Crystal; Case; Method; Remark; Energy above the wurtzite phase [meV per formula unit]
rock salt AlN; under no external stress; PBEsol; the same calculation in r2SCAN+rVV10 missed its lab check; 208.7
zinc blende AlN with Be on 8.33% of the cation sites and O on 8.33% of the anion sites; stress-free, one quasi-random Al44Be4N44O4 cell; HSE06 on r2SCAN+rVV10 geometries; not checked against measurements; 48.4
cubic rocksalt (B1) GaN with 25% erbium substitution on the cation sublattice; fully relaxed, single Ga₃₆Er₁₂N₄₈ SQS; r2SCAN; the same calculation in r2SCAN+rVV10 missed its lab check; 570.2
sphalerite-type AlN with 12.5% Zn occupancy of the cation sites and a compensating vacancy fraction of 4.17% on the N sites; fully relaxed, single Al₄₂Zn₆N₄₆ SQS; PBEsol; not checked against measurements; 65.9
cubic (zinc blende) AlN with 8.33% cation substitution by Zn and 8.33% anion substitution by O; fully relaxed, single Al₄₄Zn₄N₄₄O₄ SQS; HSE06 on r2SCAN+rVV10 geometries; not checked against measurements; 40.7
cubic zinc-blende AlN with 6.25% of the cations substituted by Zn and 2.08% by W; fully relaxed, single Al₄₄Zn₃WN₄₈ SQS; LDA; not checked against measurements; 26.2
cubic zinc-blende AlN with 4.17% of the cations substituted by Mg and 2.08% by Ta; fully relaxed, single Al₄₅Mg₂TaN₄₈ SQS; r2SCAN+rVV10; not checked against measurements; 62.6
cubic rocksalt (B1) AlN with 8.33% lanthanum substitution on the cation sublattice; fully relaxed, single Al₄₄La₄N₄₈ SQS; HSE06 on r2SCAN+rVV10 geometries; the same calculation in r2SCAN+rVV10 missed its lab check; 430.7
gallium-doped zinc blende AlN, 16.7 at.% on the cation sublattice; fully relaxed, single Al₄₀Ga₈N₄₈ SQS; LDA; not checked against measurements; 35.2
layered hexagonal AlN (layers constrained to be planar) doped with 6.25% Zn on the cation sublattice and charge-compensated by 2.08% vacancies on the N sublattice; fully relaxed, single Al₄₅Zn₃N₄₇ SQS; HSE06 on r2SCAN+rVV10 geometries; not checked against measurements; 186.9
sphalerite-type AlN with 6.25% Be occupancy of the cation sites and a compensating vacancy fraction of 2.08% on the N sites; fully relaxed, single Al₄₅Be₃N₄₇ SQS; PBEsol; not checked against measurements; 25.8
strontium-doped zinc blende Zn₀.₆₇Mg₀.₃₃O, 8.33 at.% on the cation sublattice; fully relaxed, single Zn₂₈Mg₁₆Sr₄O₄₈ SQS; PBEsol; not checked against measurements; 23.0